{"formula": "gas-phase dissociation MgEt(OH)⁻ → MgEt + OH⁻", "xc": "ωB97M-V//ωB97X-D3(BJ)", "remark": "not checked against measurements", "ΔE_diss(0 K) [eV]": 3.12}
{"formula": "monoclinic P21/c ZrO2 with 6.25% cation-site Ba doping and 3.12% of O sites vacant for charge compensation", "case": "stress-free, one quasi-random Zr30Ba2O62 cell", "xc": "r2SCAN+rVV10", "mean strain-clamped static permittivity, electronic plus ionic": 20.4, "lowest eigenvalue of the clamped static dielectric tensor": 16.9, "intermediate principal clamped static permittivity ε^S": 22.0, "largest eigenvalue of the static dielectric tensor at fixed strain": 22.2}